InGaZnO4 (P2/m), Pt on Ga's site, with its cations ordered, net spin 1 μB at charge +2 and 0 μB at charge +1; HSE06; generalized coordinate change ΔQ, charge states +2/+1: 2.91 amu^½ Å; largest atom displacement on changing charge state, +2/+1: 0.13 angstrom
PCl₃ adsorbed on silanol-terminated α-cristobalite SiO₂(101), 4.9 single (non-geminal) silanols per nm², 0.61 intact molecules per nm²; r2SCAN+rVV10; E_def(surface): 0.04 eV; deformation energy of the adsorbate: 0.01 eV; interaction energy (E_int) of the distorted fragments, adsorbate and surface: -0.50 eV; ΔEc,nl on adsorption (nonlocal dispersion term): -0.26 eV; ZPE change on adsorption: 0.01 eV; maximum adsorbate vibrational wavenumber (harmonic approximation): 501 cm-1
RuCp2 adsorbed on bare monoclinic HfO2(001), 0.95 intact molecules per nm²; r2SCAN+rVV10 (remark: the surface is metastable, as it has a lower form; a bond of the surface opens); net QTAIM charge of the adsorbate: 0.09 e; adsorption-induced vacuum level shift: -1.14 eV
H/Si(001)-(2×1), H-covered everywhere but the reaction site, reaction AsH2* + H* → AsH* + H2(g) (elimination from an adsorbed fragment; the group's H leaves with the other site's H) at neighbouring atoms of two dimers in one row (Si-AsH2 and Si-H), slab model with a 2.36 nm² lateral cell; RPBE//r2SCAN+rVV10 (remark: not checked against measurements; the path's product lies well above the lowest); reaction energy with products still adsorbed: 1.87 eV